DFT results

compound, symmetry, method, result
monoclinic Ba₆PtAg₂, P2₁/c, r²SCAN, elastic constant (C44) 7.0 GPa; elastic constant (C55) 4.0 GPa; elastic constant (C66) 7.4 GPa; elastic constant (C15) -1.4 GPa; elastic constant (C25) 1.8 GPa; elastic constant (C35) -2.2 GPa
triclinic Hg₂CdO₂(SO₄), P1̄, r²SCAN, elastic constant (C24) -4.0 GPa; elastic constant (C25) 0.4 GPa; elastic constant (C26) 1.1 GPa; elastic constant (C34) -2.5 GPa; elastic constant (C35) 0.0 GPa; elastic constant (C36) 6.5 GPa
SrGaSi, P63/mmc, r²SCAN, elastic constant (C11) 145 GPa; elastic constant (C12) 41.2 GPa; elastic constant (C13) 22.9 GPa; elastic constant (C33) 80.3 GPa; elastic constant (C44) 42.2 GPa
tetragonal Sr₂ScIr₄Ge₃, P4̄m2, r²SCAN, elastic constant (C11) 193 GPa; elastic constant (C12) 96.1 GPa; elastic constant (C13) 95.2 GPa; elastic constant (C33) 187 GPa; elastic constant (C44) 52.4 GPa; elastic constant (C66) 76.7 GPa
Hf2Se3, Cc, r²SCAN, elastic constant (C11) 136 GPa; elastic constant (C12) 41.9 GPa; elastic constant (C13) 52.7 GPa; elastic constant (C22) 130 GPa; elastic constant (C23) 50.1 GPa; elastic constant (C33) 117 GPa
tetragonal YZnAsO, P4/nmm, r²SCAN, elastic constant (C11) 197 GPa; elastic constant (C12) 37.6 GPa; elastic constant (C13) 42.6 GPa; elastic constant (C33) 122 GPa; elastic constant (C44) 21.7 GPa; elastic constant (C66) 44.5 GPa
La4SbAs2P, P2/m, r2SCAN+rVV10, elastic constant (C44) 56.1 GPa; elastic constant (C55) 55.8 GPa; elastic constant (C66) 42.3 GPa; elastic constant (C15) -18.1 GPa; elastic constant (C25) 18.1 GPa; elastic constant (C35) 0.3 GPa
triclinic Ba₄(HF₂)(PF₆)₃F₄, P1̄, r²SCAN, elastic constant (C11) 73.1 GPa; elastic constant (C12) 17.1 GPa; elastic constant (C13) 12.8 GPa; elastic constant (C22) 46.6 GPa; elastic constant (C23) 20.6 GPa; elastic constant (C33) 60.8 GPa
monoclinic Ba₂PdIn₂, C2/m, r²SCAN, elastic constant (C11) 38.4 GPa; elastic constant (C12) 25.1 GPa; elastic constant (C13) 20.5 GPa; elastic constant (C22) 39.3 GPa; elastic constant (C23) 27.7 GPa; elastic constant (C33) 61.3 GPa
monoclinic V₂WMoC₃, Cm, r²SCAN, elastic constant (C11) 508 GPa; elastic constant (C12) 171 GPa; elastic constant (C13) 180 GPa; elastic constant (C22) 482 GPa; elastic constant (C23) 100 GPa; elastic constant (C33) 563 GPa
rhombohedral Hf₂V₃Ni, R3̄m, r²SCAN, elastic constant (C11) 242 GPa; elastic constant (C12) 120 GPa; elastic constant (C13) 126 GPa; elastic constant (C33) 285 GPa; elastic constant (C44) 78.4 GPa; elastic constant (C14) 6.5 GPa
monoclinic InSn₃Bi, P2₁/m, r2SCAN+rVV10, elastic constant (C44) 19.4 GPa; elastic constant (C55) 8.1 GPa; elastic constant (C66) 9.9 GPa; elastic constant (C15) -3.1 GPa; elastic constant (C25) -8.7 GPa; elastic constant (C35) 1.3 GPa